{"formula": "a free-standing (101) film of 8 cation layers cut from polar orthorhombic (Pca21) HfO2", "case": "polar axis c, with 2 × (O replaced by 2 F) on each face per 36 Å² cell", "xc": "one-shot HSE06 on r2SCAN+rVV10 orbitals and geometries", "remark": "not checked against measurements; includes the effect of the field from its faces' net charge; the bare film is only metastable; it may have no barrier to the lower form; only metastable", "ΔE_rxn per O exchanged for 2 F (clean-slab reference, HF consumed, H2O formed, negative if favored) [eV]": -2.525}
{"formula": "a free-standing (111) film of 5 cation layers cut from polar orthorhombic (Pca21) ZrO2", "case": "polar axis c, at -1.5% biaxial strain, with 1 × (OH⁻ added on the positive face and H⁺ added on the negative face) per 44 Å² cell", "xc": "r2SCAN on r2SCAN+rVV10 geometries", "remark": "not checked against measurements; the bare film is only metastable", "total-energy change per pair of compensating surface charges, relative to the bare film, with H2O consumed (negative if favored) [eV]": -2.324}